DFT results

Compound, Symmetry, Method, Result
MnFe2Pd9, P4/mmm, r²SCAN, elastic tensor component C11 236 GPa; elastic tensor component C12 151 GPa; elastic tensor component C13 150 GPa; elastic tensor component C33 237 GPa; elastic tensor component C44 94.7 GPa; elastic tensor component C66 95.0 GPa
ScSn, Cmcm, r²SCAN, elastic tensor component C11 117 GPa; elastic tensor component C12 35.9 GPa; elastic tensor component C13 75.3 GPa; elastic tensor component C22 164 GPa; elastic tensor component C23 24.1 GPa; elastic tensor component C33 129 GPa
orthorhombic Mn4Fe3Al, Immm, r²SCAN, elastic tensor component C44 73.0 GPa; elastic tensor component C55 134 GPa; elastic tensor component C66 119 GPa
triclinic Mo2Si4O7(PO4)4, P-1, r²SCAN+U, elastic tensor component C11 121 GPa; elastic tensor component C12 17.4 GPa; elastic tensor component C13 28.3 GPa; elastic tensor component C22 57.1 GPa; elastic tensor component C23 -7.0 GPa; elastic tensor component C33 80.4 GPa
tetragonal V2MoRh3, P4/mmm, r²SCAN, elastic tensor component C11 483 GPa; elastic tensor component C12 119 GPa; elastic tensor component C13 191 GPa; elastic tensor component C33 425 GPa; elastic tensor component C44 139 GPa; elastic tensor component C66 55.3 GPa
monoclinic NiRh2Pt6, C2/m, r²SCAN, elastic tensor component C44 111 GPa; elastic tensor component C55 83.4 GPa; elastic tensor component C66 121 GPa; elastic tensor component C15 13.1 GPa; elastic tensor component C25 2.1 GPa; elastic tensor component C35 -27.1 GPa
monoclinic Y2MgPdO6, P21/c, r²SCAN, elastic tensor component C11 269 GPa; elastic tensor component C12 142 GPa; elastic tensor component C13 107 GPa; elastic tensor component C22 299 GPa; elastic tensor component C23 125 GPa; elastic tensor component C33 271 GPa
MnCrO3, P-1, r²SCAN+U, elastic tensor component C45 0.9 GPa; elastic tensor component C46 -6.6 GPa; elastic tensor component C56 5.4 GPa
orthorhombic Cr2FeC2, Cmcm, r²SCAN, elastic tensor component C11 533 GPa; elastic tensor component C12 109 GPa; elastic tensor component C13 125 GPa; elastic tensor component C22 412 GPa; elastic tensor component C23 87.1 GPa; elastic tensor component C33 276 GPa
monoclinic BaHfWN4, P21/m, r²SCAN, elastic tensor component C44 8.8 GPa; elastic tensor component C55 24.9 GPa; elastic tensor component C66 15.8 GPa; elastic tensor component C15 -20.7 GPa; elastic tensor component C25 -5.6 GPa; elastic tensor component C35 -12.6 GPa
orthorhombic V2O5 (vanadium pentoxide), Pbam, r²SCAN, elastic tensor component C11 31.4 GPa; elastic tensor component C12 37.4 GPa; elastic tensor component C13 2.8 GPa; elastic tensor component C22 111 GPa; elastic tensor component C23 8.4 GPa; elastic tensor component C33 174 GPa
monoclinic Pt2Ge5, C2/c, r²SCAN, elastic tensor component C46 21.2 GPa
orthorhombic Zr5Si2Sb2, Cmce, r²SCAN, elastic tensor component C44 51.8 GPa; elastic tensor component C55 65.8 GPa; elastic tensor component C66 2.3 GPa
monoclinic V4W3Cr2, C2/m, r²SCAN, elastic tensor component C44 118 GPa; elastic tensor component C55 51.7 GPa; elastic tensor component C66 60.3 GPa; elastic tensor component C15 -8.5 GPa; elastic tensor component C25 8.2 GPa; elastic tensor component C35 -13.4 GPa
triclinic Fe2Pd7Pt2, P-1, r²SCAN, elastic tensor component C44 83.4 GPa; elastic tensor component C55 68.1 GPa; elastic tensor component C66 63.2 GPa; elastic tensor component C14 -14.6 GPa; elastic tensor component C15 -19.9 GPa; elastic tensor component C16 -16.1 GPa
orthorhombic Sr7Sn3N2, Cmmm, r²SCAN, elastic tensor component C11 87.0 GPa; elastic tensor component C12 20.6 GPa; elastic tensor component C13 19.8 GPa; elastic tensor component C22 66.4 GPa; elastic tensor component C23 23.2 GPa; elastic tensor component C33 88.8 GPa